Calculated properties

harmonic transition-state theory on RPBE//rev-vdW-DF2 run on elementary step SiCl3CH3* → CH3* + SiCl3* on Si-terminated IrSi(011) (b < a < c setting) (remark: only an estimate, as no saddle converged; the reactant is unbound in this method, so this means little) finished: log10(k1/s⁻¹), forward step, T = 200 °C = -4.7, log10(k1/s⁻¹), forward step, T = 300 °C = -1.8, log10(k1/s⁻¹), forward step, T = 400 °C = 0.3
HSE run on beta-gallium oxide [C2/m], chromium-for-gallium substitution, Ga site with 4 O ligands, mean bond length 1.84 Å, net spin moment 1 μB when the charge is +2 and 2 μB when it is +1, metastable geometry at charge +1 finished: configuration coordinate displacement ΔQ for the +2/+1 transition = 1.87 amu^½ Å, peak atomic displacement for the +2/+1 charge-state pair = 0.11 Å